Computed values

r2SCAN gives pseudowollastonite (calcium metasilicate) (C2/c, No. 15) a calculated E_gap of 5.45 eV. r2SCAN gives Ca₁₁Al₁₄O₃₂ (C2, No. 5) a calculated E_gap of 3.83 eV. r2SCAN+rVV10 gives tetradymite-type Hf2PTe2 (R-3m) a calculated E_gap of 0.00 eV. HSE06 predicts that a random alloy of PtSe₀.₂₂₉S₁.₇₇₁ (P-3m1, No. 164) has a calculated E_gap of 1.09 eV.